Calculated properties

## SnCoPt [C2/m]
DFT-PBEsol results
magnetic moment per atom: 0.24 μB/atom

## rutile NiF2 [P42/mnm]
DFT-r2SCAN results
remark: not the ground state
magnetic moment per atom: 0.67 μB/atom

## NiMn7N2 [P4/mmm], on the lattice of Mn7PdN2
DFT-PBEsol results
remark: doubtful
magnetic moment per atom: 0.67 μB/atom

## Sn3Gd [P4/mmm], -1.5% uniaxial strain along [110]
PBEsol+U+SOC results
magnetic moment per atom: 0.00 μB/atom